[r²SCAN+rVV10] Hf(NMe2)4 adsorbed on bare NiSi(010), in the setting Pnma, whose b is the shortest axis, associative (non-dissociative) adsorption at 0.44 nm⁻² (remark: partly dissociated, with a bond stretched by over 18%; the thin slab distorts; the surface is metastable, as it has a lower form): shortest bond from adsorbate Hf to surface Ni = 2.99 Å, shortest bond from adsorbate Hf to surface Si = 2.96 Å, shortest bond from adsorbate N to surface Si = 1.84 Å, largest change in Hf-N bond length on adsorption = 0.381 Å, largest change in C-N bond length on adsorption = 0.048 Å, largest change in C-H bond length on adsorption = -0.010 Å
[vdW-DF2] clean NiAl(110) with adsorbed HfCl4, associative (non-dissociative) adsorption at 1.08 nm⁻²: shortest bond from adsorbate Hf to surface Ni = 2.58 Å